Calculated properties

formula & symmetry & system & theory & remark & work function φ [eV] \\
\hline
manganese molybdate (001) surface & P2/c & film 9.5 angstroms in thickness & DFT-LDA & not the ground state & 5.22 \\
Pd4Se & P-421c & (001) surface, 8.5 Å film & GGA-PBE & - & 4.59 \\